## the reaction Me-amd* → CH3NC(CH3)NCH2* + H* on Ru(10-15) precovered with 23.6 B per nm², 1.35 nm² cell, Me-amd: N,N'-dimethylacetamidinate
r²SCAN+rVV10//rev-vdW-DF2 results
remark: the same calculation in rev-vdW-DF2 missed its lab check on clean surfaces' barriers; the surface itself rearranges; the layer rearranges into a higher form than its reference, and a lower one may exist; the barrier may be far too high, as the path may not begin at the reactant's lowest pose; the search may have missed a lower arrangement of the layer; the barrier may be too low, as DFT didn't follow the whole path
barrier height from the adsorbed reactant to the transition state: 1.30 eV